Calculated properties

Crystal; Symmetry; Case; Functional; Remark; Isotropic hyperfine parameter a for zirconium-91 [MHz]
m-O2Zr; -; Si_Zr-La_Zr, charge 0, spin 1/2, about C1 symmetry, nucleus: Zr with 7 O at 2.03 to 2.24 Å, 2.22 Å from the atom with the most spin; DD-PBE0 on HSE06 geometries; "a lower, rearranged state exists; the isotropic part is numerically unsure by about 3 MHz; the isotropic part lacks core polarization"; 7.31
ordered Hf0.5Zr0.5O2; Pc, monoclinic; F_O-C_O, polar orthorhombic phase, Hf and Zr in alternate (001) planes, charge 0, spin 1/2, on the O site with 1 Hf and 2 Zr at a mean 2.11 Å and the O site with 2 Hf and 2 Zr at a mean 2.19 Å, about C1 symmetry, nucleus: Zr with 6 O at 2.04 to 2.32 Å and 1 C at 2.22 Å, 2.22 Å from the atom with the most spin; r²SCAN on HSE06 geometries; "this charge is never the stable one; the isotropic part is numerically unsure by about 3 MHz; the isotropic part lacks core polarization; in a test radical the isotropic part was over 25% off the all-electron value"; -32.0